trigonal CaMg2PAs in P3m1 / rSCAN / theoretical direct gap Eg,dir 2.650 eV
rhombohedral ordered KRbSe0.5Te0.5 in R3m / AM05 / electron effective mass m* 0.32 m_0
orthorhombic Ba2MgAs2 in Cmc21 / PET-MAD-S 1.6 (machine-learned potential) / Hill shear modulus 23.59 GPa / E_Hill 58.47 GPa / isotropic Poisson ratio (VRH) 0.239 / polycrystalline longitudinal elastic wave velocity vl 3.888 km s⁻¹ / S-wave velocity of the polycrystalline material 2.276 km s⁻¹ / ΘD (elastic) 234.9 K
Pb4SSeTe2 in R-3m / LDA (remark: doubtful: the gap is so narrow that the bands may be inverted) / hole effective mass (harmonic mean over directions) 0.075 m_0
Ta2W3Mo2 in R-3m / HSE06 / heat of formation -0.14 eV atom⁻¹
orthorhombic Be4SO3 in Amm2, (001) biaxial strain, ε = +1% / HISS / theoretical direct gap Eg,dir 4.999 eV
trigonal Ge3S3Se2Te in P3m1, using the Hf3S3Se2Te cell parameters / optPBE-vdW / theoretical band gap 0.00 eV
orthorhombic Sr2CdSi in Amm2, using the Sr2InSi cell parameters / PBEsol (remark: doubtful) / electron-phonon coupling constant λ 0.373 / electron mean free path (EMFP) at 300 K 3.199 nm
rhombohedral InAgSSe in R-3m / MACE-MPA-0 (machine-learned potential) / heat of formation -0.32 eV atom⁻¹
Ga5AlP3N3 in P3m1 / PET-MAD-S 1.6 (machine-learned potential) / bulk elastic modulus 116 GPa
tetragonal ordered Mg0.5Zn0.5S in P-4m2 / r2SCAN / direction-averaged lattice contribution to the thermal conductivity at 300 K 17.28 W/m-K / lattice contribution to the thermal conductivity normal to the c axis at 300 K 18.27 W/m-K / κL,c(300 K) 15.29 W/m-K / average lattice thermal conductivity of the isotopically pure crystal at 300 K 18.17 W/m-K
trigonal BaPBiO6 in P312 / r2SCAN+D3(BJ)-ATM / minimum optical phonon frequency ω_min at the Γ point (imaginary modes negative) 95.34 cm⁻¹ / one-third of the trace of the high-frequency dielectric tensor 3.945 / orientationally averaged refractive index in the long-wavelength limit 1.986 / optical anisotropy Δn (ne − no) -0.340